Calculated properties

Calculations on the reaction O-[C4H12NSi]* + Mo(NtBu)2(NMe2)2 → O-Mo(NtBu)2(NMe2)* + [C4H12NSi]NMe2 (Mo(NtBu)2(NMe2)2 = bis(tert-butylimido)bis(dimethylamido)molybdenum) at a full inhibitor layer of bis(dimethylamino)dimethylsilane (bound by SiMe2(NMe2)2 + H* → SiC4H12N* + C2H7N; 2.1 per nm²), less one molecule per cell, on a-SiO₂ slab with 4.1 surface OH per nm² (1.45 nm² supercell, gas pressure 10 Pa) with transition-state theory on rev-vdW-DF2//r²SCAN+rVV10 (remark: not checked against measurements; one patch of a glass that a learned potential made; the reference layer relaxed to a lower form; the slab has a lower form; with estimated vibrations) yield a log10 of the net rate per site in s⁻¹, ignoring competing reactions (150 °C) of -19.9, a log10 of the net rate per site in s⁻¹, ignoring competing reactions (250 °C) of -17.6 and a log10 of the net rate per site in s⁻¹, ignoring competing reactions (350 °C) of -16.1.